Calculated properties

r2SCAN meta-GGA run on monoclinic HfO2 (P21/c), Zr on Hf's site next to interstitial Li, charge +1 (remark: such values missed their lab check, which had only other elements) finished: initial-state Hf 4f BE shift vs. pristine bulk (one atom at 2.7 Å from the defect center, lower-valued of 2 distinct environments there) = 0.20 eV, initial-state ΔE_B(Hf 4f) w.r.t. perfect crystal (one atom at r = 2.7 Å from defect center, higher-valued of 2 site types at this r) = 0.26 eV, Hf 4f binding energy shift relative to defect-free bulk in the initial-state approximation (single atom 3.0 Å from the defect centre) = 0.19 eV